According to DFT-LDA, S_{F} in rutile MgF2 in P4_2/mnm (1/16 substitution) has a net spin moment of the cell of 1 μB and a largest spin moment on one atom of 0.456 μB.

At the r²SCAN+rVV10 level, Cl substituting for O (next to 1 Fe and 2 Sb) in FeSbO4 in Cmmm (1 in 16) (remark: doubtful) shows a net spin moment of the cell of 0.069 μB and a largest spin moment on one atom of 3.882 μB.

According to r²SCAN+rVV10, a (110) film of InSb (about 9 Å thick) has an electron affinity of 3.84 eV.

According to r2SCAN meta-GGA, the (11-20) face of hexagonal BeZrB in P-6m2 (6.8 Å slab) has a surface energy of 3.00 J/m².